First-principles data

1. MgTi₆TaN₈ in Fm-3m, cubic: revTPSS net magnetization 0.0 μB per atom
2. MoAs2S in P-1, (101) surface: r²SCAN+rVV10 surface energy σ 0.7 J m⁻²
3. magnesium gallium selenide (MgGa₂Se₄) in P2/m, monoclinic: rev-vdW-DF2 crystal density 4.60 g/cc, decomposition energy (negative if stable) 53 meV per atom
4. CsBe₂Al₂SbTe₄ in P-42₁m, tetragonal, (001) slab: DD-RSH-CAM, as a correction to r²SCAN+rVV10 DD-RSH-CAM ionization potential 1.51 eV, DD-RSH-CAM electron affinity -0.74 eV
5. HgZn7S8 in P3m1, P on S's site: the study of a defect (r²SCAN+rVV10, against HSE06's band edges, with one trapped carrier's self-interaction removed) formation energy of the defect with the Fermi level at mid-gap, under growth conditions that favour it 1.27 eV
6. Ni₆PtSn in Fm-3m, cubic, hydrogen interstitial defect (Hᵢ): r2SCAN net spin moment change of the simulation cell after inserting one hydrogen atom -1.19 μB, net magnetic moment reduction caused by one added H atom 1.19 μB
7. perovskite LaZrO₂N: a fit to the RPA's screening (on r²SCAN's bands) screening wavenumber 1.42 Å⁻¹
8. CaAg₂O₄ in I4₁/a, tetragonal: HSE06 calculated lowest direct bandgap 2.60 eV
9. K₃Fe₂Co₁₀As₃₆ in P1, triclinic: r2SCAN calculated band gap 0.0 eV
10. Sr₄Au₇ in R-3m, rhombohedral: r²SCAN+rVV10 heat of formation -0.7 eV/atom
11. double perovskite La₂MgSnO₆: PBE0 calculated band gap 6.6 eV
12. La₄GaTe₃ in P2/c, monoclinic: HSE06 calculated band gap 0.0 eV
13. MnRhZnSn in I-4m2: r2SCAN heat of formation -0.2 eV/atom
14. MgRu(SO₄)₂ in C2/m, monoclinic: HSEsol heat of formation -1.6 eV/atom
15. Co₃InN in Pm-3m, cubic: r2SCAN crystal density 9.10 g/cc, decomposition energy (negative if stable) 41 meV per atom, cohesive energy per atom 4.27 eV/atom, total density of states (TDOS) at EF 0.31 per eV per atom
16. Pa3HfCu2Au6 in P6/mmm, neutral Cu vacancy: r2SCAN change in total supercell magnetisation on introducing a vacancy -0.41 μB
17. Co₂₄TaSe₅₀ in C2/m, monoclinic: r²SCAN+rVV10 heat of formation -0.3 eV/atom
18. VFeRuAl in F-43m, cubic: r2SCAN crystal density 7.89 g/cc, decomposition energy (negative if stable) 30 meV per atom, cohesive energy per atom 5.28 eV/atom
19. YThCo₁₀ in Cmmm, orthorhombic: r2SCAN bulk modulus B 146 GPa
20. WOs3Ir3 in P63/m, (12-31) surface: r2SCAN workfunction 5.2 eV
21. Cu₁₁Au₇Si₂ in P1, triclinic: r2SCAN net magnetization 0.0 μB per atom
22. Ti32CuC28 in R32: r2SCAN net magnetization 0.0 μB per atom
23. CaIr in Pm-3m: r2SCAN mean atomic volume 19 Å3/atom
24. NaBiTe2 in C2/c, (221) surface: r²SCAN+rVV10 surface energy σ 0.3 J m⁻²
25. Rh3InAl2 in P4/mmm: r2SCAN bulk modulus B 195 GPa
26. BeThSiO5 in P21/c: HSE06 calculated band gap 6.6 eV
27. Li₃Fe₄Ir₈Si in Pm-3m, cubic: r2SCAN crystal density 14.72 g/cc, decomposition energy (negative if stable) 79 meV per atom, cohesive energy per atom 5.59 eV/atom, total density of states (TDOS) at EF 0.49 per eV per atom
28. SrMg3ZnTe5 in P213: r²SCAN+rVV10 crystal density 4.41 g/cc, cohesive energy per atom 3.22 eV/atom
29. MgAs₂O₆ in Pbcn, orthorhombic: HSE06 calculated band gap 5.2 eV
30. MgCrMoO₄ in C2, monoclinic: r2SCAN maximum local magnetic moment 2.39 μB, spontaneous magnetization 0.00 T
31. La₁₆O₂₃(O₂) in P1, triclinic: HSE06 calculated lowest direct bandgap 4.92 eV, bandgap calculated with spin–orbit coupling (SOC) 4.85 eV
32. Ba₈Ru₇O₂₄ in R-3m, rhombohedral: r2SCAN maximum local magnetic moment 1.33 μB, spontaneous magnetization 0.00 T, min(E_non-FM) − EFM -81 meV per magnetic atom